{"compound": "ordered Hf₀.₅Ti₀.₅N", "space_group": "P6₃/mmc, No. 194", "system": "point defect Va_Hf[0], relative to the pure elements, supercell of 32 atoms", "method": "rev-vdW-DF2", "remark": "doubtful: it includes the strain energy of another functional's geometry", "formation enthalpy [eV]": 4.32}
{"compound": "ordered In₀.₆Ga₀.₄Te(010)", "space_group": "C2/m, No. 12", "system": "film thickness 8.5 Å", "method": "DFT (PBEsol)", "specific surface energy [J/m^2]": 0.31}
{"compound": "Ca2CoTeO6", "space_group": "P21/c", "method": "DFT (r2SCAN)", "remark": "doubtful: the cell isn't fully relaxed", "magnetic moment [Bohr magnetons per atom]": 0.30}
{"compound": "CaAg4Al8Si", "space_group": "P4mm", "system": "neutral Si-on-Ag antisite (site 2 of 4), 28-atom cell", "method": "DFT (r2SCAN)", "avg. 1NN radial relaxation around the defect (+ outward, − inward) [Å]": -0.007, "greatest distance moved by any host atom [Å]": 0.070}
{"compound": "CaLaAgTe3", "space_group": "P21/m", "system": "(010) surface, 8.7 Å film", "method": "HISS+SOC", "EA [eV]": 3.50}
{"compound": "Cu3V2O8", "system": "(001) film, about 12 Å thick", "method": "optPBE-vdW", "magnetic moment [Bohr magnetons per atom]": 0.08}
{"compound": "HgZnTe2", "space_group": "Pna21", "system": "(100) surface, 7.7 Å film", "method": "hybrid DFT (HSE06)", "E_vac − E_VBM [eV]": 5.57}
{"compound": "MgMnAu₂(110)", "space_group": "Fm-3m, No. 225", "system": "film thickness 6.8 Å", "method": "r2SCAN+rVV10", "remark": "doubtful", "spin polarization around the Fermi energy [%]": -36.69}
{"compound": "PdAsO₄", "space_group": "I4₁md, No. 109", "method": "SevenNet-0 (machine-learned potential)", "elastic stiffness c44 [GPa]": 50.14, "Poisson's ratio (Voigt–Reuss–Hill average)": 0.348, "polycrystalline P-wave velocity [km/s]": 6.023, "speed of sound (shear waves, polycrystal) [km/s]": 2.910, "Debye characteristic temperature from elastic data [K]": 441.1}
{"compound": "MoSiC₂", "space_group": "R3m, No. 160", "method": "DFT-LDA", "remark": "doubtful: it includes the strain energy of another functional's geometry", "ΔHf [eV atom⁻¹]": 0.30}
{"compound": "ordered Ge₀.₈Si₀.₂(001)", "space_group": "I4₁/amd, No. 141", "system": "H-terminated 14.0 Å slab", "method": "DFT (r2SCAN)", "EA [eV]": 3.58}
{"compound": "potassium hexachlorocadmate", "space_group": "R-3c, No. 167", "system": "point defect Cd_K[0] (8-fold site), periodic cell with 44 atoms", "method": "Hartree-Fock", "calculated E_gap (HOMO-LUMO) [eV]": 7.447}